Mn3Ge (I4/mmm, no. 139), neutral vacant germanium site, 32-atom simulation cell, Mn-rich chemical potentials
functional: PET-OMat-S (machine-learned potential)
ΔEf: 2.25 eV

In6ZnGeN8 (Pm, no. 6), neutral vacant indium site (site 6 of 6), 32-atom supercell, elemental reference states
functional: r2SCAN+D3(BJ)-ATM
ΔEf: 6.19 eV

Ge4SeTe3 (Cm), neutral Te vacancy (site 2 of 2), 24-atom cell, from the pure elements
functional: DFT (r2SCAN)
ΔEf: 1.84 eV

ZnRuMn2N (P4/mmm, no. 123), neutral vacant nitrogen site, 40-atom supercell, elemental reference states
functional: SevenNet-l3i5 (machine-learned potential)
ΔEf: 0.05 eV

Mg3Y2Si3N8 (Pm), neutral N vacancy (site 1 of 6), 32-atom cell, from the pure elements
functional: MS-B86bl
remark: doubtful: it includes the strain energy of another functional's geometry
ΔEf: 2.53 eV

Pd2AuBi4 (R-3m), neutral Pd vacancy, 28-atom cell, from the pure elements
functional: DFT-PBEsol
ΔEf: 1.05 eV

MoWZr2S8 (Pm, no. 6), neutral vacant sulfur site (site 2 of 8), 24-atom supercell, elemental reference states
functional: rVV10
ΔEf: 2.47 eV

BiPtBaO6 (P312, no. 149), neutral hydrogen in an interstitial position, 27-atom supercell, elemental reference states
functional: SevenNet-l3i5 (machine-learned potential)
ΔEf: -1.35 eV

Cu14AuRh (Amm2, no. 38), neutral gold on the copper site (site 1 of 7), 48-atom supercell, elemental reference states
functional: DFT (r2SCAN)
ΔEf: -0.01 eV

BiCuSrSe3 (P-1, no. 2), neutral xenon in an interstitial position, 36-atom supercell, elemental reference states
functional: DFT-PBEsol
ΔEf: 1.84 eV

Al6Ni2CoRu3 (I4/mmm, no. 139), neutral aluminum on the ruthenium site (site 2 of 2), 24-atom supercell, elemental reference states
functional: DFT (r2SCAN)
ΔEf: 2.17 eV

Al4InAu3Ca2 (P-4m2, no. 115), neutral indium on the gold site (5-fold site), 30-atom supercell, elemental reference states
functional: DFT (r2SCAN)
ΔEf: 1.41 eV

Na6OTe2 (P-3m1, no. 164), neutral vacant sodium site, 27-atom supercell, elemental reference states
functional: AM05
remark: doubtful: it includes the strain energy of another functional's geometry
ΔEf: 2.15 eV

Al3AgBa (I4mm, no. 107), neutral silver on the aluminum site (5-fold site), 25-atom supercell, elemental reference states
functional: SevenNet-0 (machine-learned potential)
ΔEf: 0.18 eV

AlZr6C4 (P2_1/m, no. 11), neutral vacant carbon site (site 1 of 2), 44-atom supercell, elemental reference states
functional: DFT-PBEsol
ΔEf: 2.30 eV

SnLiBr3, neutral vacant tin site in a sheet, 20-atom supercell, elemental reference states
functional: DFT (LDA)
remark: doubtful: it includes the strain energy of another functional's geometry
ΔEf: 2.04 eV

Pb8S4Se3Te (P-1, no. 2), neutral vacant lead site (site 3 of 4), 32-atom supercell, elemental reference states
functional: SCAN+rVV10
remark: doubtful: it includes the strain energy of another functional's geometry
ΔEf: 2.49 eV

Zn7MgO8 (C2/m, no. 12), neutral oxygen self-interstitial, 48-atom supercell, elemental reference states
functional: SevenNet-l3i5 (machine-learned potential)
ΔEf: 1.62 eV

LaIr2CoAl4 (R-3m), neutral Al vacancy (13-fold site), 32-atom cell, from the pure elements
functional: SevenNet-l3i5 (machine-learned potential)
ΔEf: 3.32 eV

Cs3OsO4 (I4/mmm), neutral Cs vacancy (8-fold site), 32-atom cell, from the pure elements
functional: DFT (r2SCAN)
remark: doubtful: the cell's symmetry or starting geometry may have kept it from a lower structure
ΔEf: 2.01 eV

Sc2LuYO6 (R3, no. 146), neutral yttrium self-interstitial, 40-atom supercell, elemental reference states
functional: r2SCAN+D3(BJ)-ATM+SOC
remark: doubtful: it includes the strain energy of another functional's geometry
ΔEf: 4.95 eV

K2PbSeTe (P21/m), neutral Pb vacancy, 40-atom cell, from the pure elements
functional: DFT-PBEsol
ΔEf: 2.54 eV

CdMg3Se4 (P-43m, no. 215), neutral vacant selenium site, 32-atom supercell, elemental reference states
functional: hybrid DFT (HSE06)
remark: doubtful: it includes the strain energy of another functional's geometry
ΔEf: 3.83 eV

AlGa7Se5S3 (P3m1, no. 156), neutral sulfur on the selenium site (site 5 of 5), 48-atom supercell, elemental reference states
functional: DFT (LDA)
remark: doubtful: it includes the strain energy of another functional's geometry
ΔEf: -0.33 eV